DFT results

Compound	Space group	System	lab value	Functional	Remark	Work function [eV]
cubic vanadium carbide(001) surface	-	4.1 Å film	VC (Fm-3m): work function = 3.85 eV (298 K)	PBEsol	-	4.01
PbSnSe2Te	-	neutral Se vacancy (next to 3 Sn) in a sheet, 35-atom cell	-	PBE	doubtful	5.19
ordered RuGe0.5Si0.5	-	thin film exposing the (100) face, about 10 Å thick, with Pb for the outermost Ge	-	HSEsol	doubtful: this k-mesh is coarse for a metal	4.16
NiTe	R-3m	sheet, 2 layers	-	r2SCAN	-	4.69